Computed values

Mg2Ga2SeS4 in #164, bands: hse06, direction: fastest, kelvin: 600, field: 100, length: 50
functional: ensemble Monte Carlo (on r2SCAN's valleys corrected by HSE06)
maximum drift velocity of electrons at 600 K: 1.20 10⁷ cm/s
field at which electrons reach 90% of their maximum velocity at 600 K: 98 kV/cm
fall of the electrons' velocity between the field of its maximum and twice that field at 600 K: 18 %
drift velocity of electrons at 100 kV/cm and 600 K: 1.09 10⁷ cm/s
mean energy of electrons at 100 kV/cm and 600 K: 0.189 eV
mean velocity of electrons over their first 50 nm at 100 kV/cm and 600 K: 1.05 10⁷ cm/s

CdZn4O5 in #82, bands: hse06, direction: fastest, kelvin: 600, field: 100, length: 50
functional: ensemble Monte Carlo (on r2SCAN's valleys corrected by HSE06)
maximum drift velocity of electrons at 600 K: 2.23 10⁷ cm/s
field at which electrons reach 90% of their maximum velocity at 600 K: 180 kV/cm
drift velocity of electrons at 100 kV/cm and 600 K: 1.27 10⁷ cm/s
mean energy of electrons at 100 kV/cm and 600 K: 0.133 eV
mean velocity of electrons over their first 50 nm at 100 kV/cm and 600 K: 1.15 10⁷ cm/s
electron mobility along the field by Monte Carlo at 600 K: 160 cm²/(V s)

anti-La2O3-type Mg3N2, bands: hse06, direction: fastest, kelvin: 600, field: 100, length: 50
functional: ensemble Monte Carlo (on r2SCAN's valleys corrected by HSE06)
maximum drift velocity of electrons at 600 K: 2.25 10⁷ cm/s
field at which electrons reach 90% of their maximum velocity at 600 K: 220 kV/cm
field at the electrons' peak velocity at 600 K: 300 kV/cm
fall of the electrons' velocity between the field of its maximum and twice that field at 600 K: 35 %
drift velocity of electrons at 100 kV/cm and 600 K: 1.06 10⁷ cm/s
mean energy of electrons at 100 kV/cm and 600 K: 0.103 eV

chalcopyrite ZnSnP2 in #122, bands: hse06, direction: fastest, kelvin: 600, field: 100, length: 50
functional: ensemble Monte Carlo (on r2SCAN's valleys corrected by HSE06)
maximum drift velocity of electrons at 600 K: 0.54 10⁷ cm/s
field at which electrons reach 90% of their maximum velocity at 600 K: 7.1 kV/cm
fall of the electrons' velocity between the field of its maximum and twice that field at 600 K: 11 %
drift velocity of electrons at 100 kV/cm and 600 K: 0.48 10⁷ cm/s
mean energy of electrons at 100 kV/cm and 600 K: 0.383 eV
mean velocity of electrons over their first 50 nm at 100 kV/cm and 600 K: 0.75 10⁷ cm/s

YZnPO in #129, bands: hse06, direction: fastest, kelvin: 600, field: 100, length: 50
functional: ensemble Monte Carlo (on r2SCAN's valleys corrected by HSE06)
maximum drift velocity of electrons at 600 K: 0.71 10⁷ cm/s
field at which electrons reach 90% of their maximum velocity at 600 K: 240 kV/cm
fall of the electrons' velocity between the field of its maximum and twice that field at 600 K: 9 %
drift velocity of electrons at 100 kV/cm and 600 K: 0.37 10⁷ cm/s
mean energy of electrons at 100 kV/cm and 600 K: 0.133 eV
mean velocity of electrons over their first 50 nm at 100 kV/cm and 600 K: 0.36 10⁷ cm/s

rock-salt MgS in #225, bands: hse06, direction: fastest, kelvin: 600, field: 100, length: 50
functional: ensemble Monte Carlo (on r2SCAN's valleys corrected by HSE06)
maximum drift velocity of electrons at 600 K: 1.35 10⁷ cm/s
field at which electrons reach 90% of their maximum velocity at 600 K: 280 kV/cm
drift velocity of electrons at 100 kV/cm and 600 K: 0.44 10⁷ cm/s
mean energy of electrons at 100 kV/cm and 600 K: 0.091 eV
mean velocity of electrons over their first 50 nm at 100 kV/cm and 600 K: 0.42 10⁷ cm/s
electron mobility along the field by Monte Carlo at 600 K: 47 cm²/(V s)

chalcopyrite BeSiP2, bands: hse06, direction: fastest, kelvin: 600, field: 100, length: 50
functional: ensemble Monte Carlo (on r2SCAN's valleys corrected by HSE06)
maximum drift velocity of electrons at 600 K: 0.96 10⁷ cm/s
field at which electrons reach 90% of their maximum velocity at 600 K: 93 kV/cm
fall of the electrons' velocity between the field of its maximum and twice that field at 600 K: 8 %
drift velocity of electrons at 100 kV/cm and 600 K: 0.89 10⁷ cm/s
mean energy of electrons at 100 kV/cm and 600 K: 0.158 eV
mean velocity of electrons over their first 50 nm at 100 kV/cm and 600 K: 0.90 10⁷ cm/s